DFT results

PdSiTi (No. 62); HSE06+SOC; undoped carriers of each sign (300 K) 1.5e+20 per cm³; undoped carriers of each sign (600 K) 2.5e+20 per cm³; undoped carriers of each sign (900 K) 4.1e+20 per cm³